{"compound": "PbTeO3", "space_group": "P21/c", "method": "MS2", "remark": "doubtful: it includes the strain energy of another functional's geometry", "ΔHf [eV atom⁻¹]": -1.23}
{"compound": "Zr4MoN4 (zirconium molybdenum nitride)", "space_group": "I4/m", "method": "SOGGA", "ΔHf [eV atom⁻¹]": -1.63}
{"compound": "La-Lu-Ru-Ni compound LaLu5Ru4Ni2", "space_group": "I4/mmm", "method": "vdW-DF-cx", "remark": "doubtful: it includes the strain energy of another functional's geometry", "ΔHf [eV atom⁻¹]": -0.38}
{"compound": "Mg3SeTe2", "space_group": "P-3m1", "method": "HSE", "remark": "doubtful: it includes the strain energy of another functional's geometry", "ΔHf [eV atom⁻¹]": -1.08}
{"compound": "ZrNiPdSi2 (zirconium nickel palladium silicide)", "space_group": "I-4m2", "method": "r²SCAN+rVV10", "ΔHf [eV atom⁻¹]": -0.81}
{"compound": "Mo4S3SeTe4", "space_group": "P3m1", "method": "vdW-DF2", "ΔHf [eV atom⁻¹]": -0.41}
{"compound": "Ba2Au4Sn2SeS5Te2", "space_group": "P1", "method": "r²SCAN", "remark": "doubtful: it includes the strain energy of another functional's geometry", "ΔHf [eV atom⁻¹]": -0.79}
{"compound": "LaNi4Si (lanthanum nickel silicide)", "space_group": "Cmmm", "method": "vdW-DF-cx", "ΔHf [eV atom⁻¹]": -0.52}
{"compound": "MgZnMo2N4 (magnesium zinc molybdenum nitride)", "space_group": "P-3m1", "method": "RPA@r²SCAN", "ΔHf [eV atom⁻¹]": -0.60}
{"compound": "RaCaScPO6", "space_group": "F-43m", "method": "HSE", "ΔHf [eV atom⁻¹]": -2.80}
{"compound": "Pd-Ni-Al compound PdNi2Al", "space_group": "P4/mmm", "method": "AM05", "remark": "doubtful: it includes the strain energy of another functional's geometry", "ΔHf [eV atom⁻¹]": -0.46}
{"compound": "Ti-Nb-Pt compound TiNbPt14", "space_group": "P-1", "method": "r²SCAN", "ΔHf [eV atom⁻¹]": -0.45}
{"compound": "Al2NO", "space_group": "R-3m", "method": "r²SCAN", "ΔHf [eV atom⁻¹]": -1.22}
{"compound": "Nb-Co compound NbCo", "space_group": "Pmma", "method": "r²SCAN", "ΔHf [eV atom⁻¹]": 0.04}
{"compound": "Ti4Nb4Ta4CoCu3", "space_group": "P-43m", "method": "r²SCAN", "ΔHf [eV atom⁻¹]": 0.11}
{"compound": "Hf-Au-Mn compound HfAuMn", "space_group": "I4mm", "method": "r²SCAN", "remark": "not the ground state", "ΔHf [eV atom⁻¹]": -0.37}
{"compound": "LaYScAlO6", "space_group": "R3", "method": "GGA-PBEsol", "ΔHf [eV atom⁻¹]": -3.51}
{"compound": "Pd-Cu-Pb compound Pd4Cu3Pb", "space_group": "I4/mmm", "method": "r²SCAN", "ΔHf [eV atom⁻¹]": -0.18}
{"compound": "Mn3Al2Si", "space_group": "Cmmm", "method": "HSE", "remark": "doubtful: it includes the strain energy of another functional's geometry", "ΔHf [eV atom⁻¹]": 0.08}
{"compound": "Co3In2B2 (cobalt indium boride)", "space_group": "Cmmm", "method": "GGA-PBEsol", "ΔHf [eV atom⁻¹]": -0.07}
{"compound": "CrRuIrGa", "space_group": "R3m", "method": "GGA-PBEsol", "ΔHf [eV atom⁻¹]": -0.25}
{"compound": "Pt-Ag-Cu-Sn compound PtAg2CuSn2", "space_group": "Immm", "method": "r²SCAN", "remark": "doubtful: it includes the strain energy of another functional's geometry", "ΔHf [eV atom⁻¹]": -0.05}
{"compound": "Y-Hf-Ti-Zn compound Y2HfTiZn12", "space_group": "P-6m2", "method": "r²SCAN", "ΔHf [eV atom⁻¹]": -0.25}
{"compound": "Ga3Al5N7As", "space_group": "P3m1", "method": "r²SCAN", "ΔHf [eV atom⁻¹]": -1.11}
{"compound": "Na-Cd-Sn compound Na6CdSn2", "space_group": "C2/m", "method": "GGA-PBEsol", "ΔHf [eV atom⁻¹]": -0.17}
{"compound": "CdMoN2 (cadmium molybdenum nitride)", "space_group": "P6_3mc", "method": "PET-OMAD-S (machine-learned potential)", "ΔHf [eV atom⁻¹]": -0.22}
{"compound": "CuAg5", "space_group": "Cmmm", "method": "GGA-PBEsol", "ΔHf [eV atom⁻¹]": 0.05}
{"compound": "KLiZnTe2 (potassium lithium zinc telluride)", "space_group": "I-4m2", "method": "WC", "ΔHf [eV atom⁻¹]": -0.82}
{"compound": "Y3GeN", "space_group": "Pm-3m", "method": "HSE", "remark": "doubtful: it includes the strain energy of another functional's geometry", "ΔHf [eV atom⁻¹]": -1.10}
{"compound": "Cu2HgSiS2Se2", "space_group": "Fmm2", "method": "PBEsol+D3", "ΔHf [eV atom⁻¹]": -0.35}
{"compound": "AuBiOS", "space_group": "Cmme", "method": "MACE-MPA-0 (machine-learned potential)", "ΔHf [eV atom⁻¹]": -0.68}
{"compound": "Ga-Sn-Bi compound GaSnBi2", "space_group": "Fm-3m", "method": "LAK", "ΔHf [eV atom⁻¹]": 0.39}